mBEEF gives a neutral sodium vacancy in sodium gadolinium sulfide (NaGdS2) [R-3m, rhombohedral] (28-atom cell, μ_i = μ_i(pure element)) (remark: doubtful: it includes the strain energy of another functional's geometry) a defect formation energy of 3.83 eV.
BEEF-vdW predicts that a neutral cobalt vacancy (next to 4 Al and 4 Ga) in AlCo3Ga2 [P4/mmm, tetragonal] (24-atom cell, μ_i = μ_i(pure element)) (remark: doubtful: it includes the strain energy of another functional's geometry) has a defect formation energy of 0.72 eV.
PET-OMAD-S (machine-learned potential) gives GaRhTa4 [I422, tetragonal] a cell volume per atom of 16.6 Å3/atom.
PBEsol predicts that the (010) Cd3Te5Zn2 surface [Cm, monoclinic] (8.9-Å-thick slab) has an E_vac − E_VBM of 5.25 eV.
MACE-MPA-0+D3(BJ) (machine-learned potential) predicts that CdMgSeTe [I212121, orthorhombic] has an enthalpy of formation of -0.73 eV per atom.
rev-vdW-DF2 gives I4PSb3Zn4 [Cm, monoclinic] an enthalpy of formation of -0.44 eV per atom.
PBEsol gives CdSb4Sn2Zn [I-4, tetragonal] a K_0 of 45 GPa.
PET-OMat-S (machine-learned potential) gives Co3Ni2Si5 [P4/mmm, tetragonal] a lowest zone-centre optic mode frequency (negative when imaginary) of 65.70 cm-1.